According to r2SCAN, migration of the K interstitial in cubic BAs in F-43m, no. 216 (path: the lowest for long-range travel, charge +1) (remark: not checked against measurements) has a migration barrier at a hydrostatic volume change of -1.5% of 1.293 eV, a migration barrier at a hydrostatic volume change of +1.5% of 1.267 eV, a migration barrier at -2% biaxial strain in the (001) plane in the most favourable orientation of 1.177 eV, a migration barrier at +2% biaxial strain in the (001) plane in the most favourable orientation of 1.202 eV, a migration barrier at -1% strain under uniaxial stress along [110] in the most favourable orientation of 1.178 eV and a migration barrier at +1% strain under uniaxial stress along [110] in the most favourable orientation of 1.141 eV.
According to r2SCAN, N migration by the interstitial mechanism in ZrSiO4 in I41/amd (path: the lowest for long-range travel, charge -3) (remark: a rival form or path lies close; not checked against measurements) has a migration barrier at a hydrostatic volume change of -1.5% of 1.505 eV, a migration barrier at a hydrostatic volume change of +1.5% of 1.709 eV, a migration barrier at -2% biaxial strain in the (001) plane of 1.319 eV, a migration barrier at +2% biaxial strain in the (001) plane of 1.829 eV, a migration barrier at -1% strain under uniaxial stress along [100] in the most favourable orientation of 1.545 eV and a migration barrier at +1% strain under uniaxial stress along [100] in the most favourable orientation of 1.670 eV.